## tetragonal MgSc14Hf in P4/mmm, V_Sc (q = 0) defect (site 3 of 5), 32 atoms per supercell
GGA-PBEsol results
N(E) within ~0.4 eV of E_F: 1.681 states/eV per atom

## AlB2As3 in I-4m2, (100) surface, 3.5 Å film
HSE12s results
calculated energy gap: 1.3 eV

## VPd3 in P63/mmc, In substituting for Pd, 1 in 18
GGA-PBEsol results
N(E) within ~0.4 eV of E_F: 0.969 states/eV per atom
spin polarisation of the electronic states near the Fermi level: 48.24 %
cell spin magnetic moment: 7.322 Bohr magnetons
highest spin magnetic moment among all atomic sites: 1.199 Bohr magnetons

## monoclinic Ag4Hg2SeSI4 in Cm
HSE results
remark: doubtful: it includes the strain energy of another functional's geometry
formation enthalpy: -0.4 eV per atom

## In3Ga3Se8 in R-3m, S substituting for Se (next to 2 Ga and 2 In), 1 in 16
r²SCAN results
ΔE_sub: -0.1 eV

## tetragonal Y2PdGa in P4/mmm
r²SCAN results
N(E) within ~0.4 eV of E_F: 0.544 states/eV per atom

## cubic Cs2SnHgBr6 in Fm-3m, In_Sn defect, 1 of 4 replaced
r2SCAN+D3(BJ) results
remark: doubtful: the k-mesh, or the interpolation on it, may be too coarse
ΔE_sub: -0.7 eV

## CrPt5, (010) slab, approximately 12 Å thick, with Au on the outermost Pt sites
DFT-LDA results
workfunction: 5.3 eV

## Pb4SnS4Se in Imm2, (010) surface, 8.9 Å film
PET-OMat-S (machine-learned potential) results
specific surface energy: 0.2 J/m^2

## tetragonal TiTaC2 in P4mm, Nb_Ta defect (site 1 of 3), 1 of 12 replaced
r²SCAN results
ΔE_sub: 0.2 eV

## orthorhombic Fe3B4 in Immm
PET-OMat-S (machine-learned potential) results
remark: without LO-TO splitting
highest Γ-point phonon frequency: 903 cm⁻¹

## ZrPdIn2 in P4/mmm, neutral In-on-Pd antisite, 32-atom cell, from the pure elements
PET-OMat-S (machine-learned potential) results
ΔE_f: 2.2 eV

## (11-20) rhombohedral SrTiF6 surface in R-3m, 10.7 Å slab
HSE results
calculated E_g (direct): 6.518 eV

## RhGa3 in P42/mnm, (100) surface, 12.9 Å film
GGA-PBEsol results
calculated energy gap: 0.0 eV

## (100) tetragonal SrLaSi4 surface in I-4m2, 8.7 Å slab
HSE results
remark: doubtful: it includes the strain energy of another functional's geometry
specific surface energy: 1.0 J/m^2

## Ag2CdGeS4 in Pmn21, Mo substituting for Ag, 1 in 8
GGA-PBEsol results
cell spin magnetic moment: 0.994 Bohr magnetons
highest spin magnetic moment among all atomic sites: 0.398 Bohr magnetons